When Ca4Bi4O8IBr2Cl [P1] is calculated with r2SCAN meta-GGA (remark: doubtful: the cell and its end members may not have kept one structure), the energy relative to the composition-weighted average of Ca4Bi4O8IBr3 and Ca4Bi4O8ICl3 in their Cm forms is 1.347 meV atom⁻¹.

When Ca4Bi4O8IBrCl2 [Cm] is calculated with DFT (PBEsol) (remark: doubtful: the cell and its end members may not have kept one structure), the energy relative to the composition-weighted average of Ca4Bi4O8IBr3 and Ca4Bi4O8ICl3 in their Cm forms is 1.930 meV atom⁻¹.